Within PBE, AgCu4As3S4 (Pm, no. 6) ((001) in-plane biaxial strain of -1.5%) is found to have a maximum distance from Ag to its first-shell neighbors of 2.749 Å and an out-of-plane strain normal to (001) of 1.480 %.
Ag11CuSn4 (Fmm2, no. 42) ((010) in-plane biaxial strain of +1.5%) was studied in r2SCAN, where its maximum distance from Ag to its first-shell neighbors equals 3.106 Å and its out-of-plane strain normal to (010) equals -1.537 %.
AgInCuSn (Pm, no. 6) (at 6 gigapascals) was studied in PBEsol, where its maximum distance from Ag to its first-shell neighbors equals 3.283 Å and its relative change in volume ΔV/V0 equals -6.717 %.
Within PBE, Ag2CuSn (Pmm2, no. 25) ((010) in-plane biaxial strain of +3%) is found to have a maximum distance from Ag to its first-shell neighbors of 3.094 Å and an out-of-plane strain normal to (010) of -2.717 %.
Within PBE, AgNiCu2Al4 (Pmmm, no. 47) is found to have a maximum distance from Ag to its first-shell neighbors of 3.150 Å.
Ag6ZnSn (Pmm2) (-1.2% biaxial strain in the (100) plane) was studied in PBEsol, where its maximum distance from Ag to its first-shell neighbors equals 2.965 Å and its out-of-plane strain normal to (100) equals 1.055 %.
Co5AgCu2 (Pm) (+1.6% biaxial strain in the (100) plane) was studied in PBE, where its maximum distance from Ag to its first-shell neighbors equals 2.666 Å and its out-of-plane strain normal to (100) equals -1.448 %.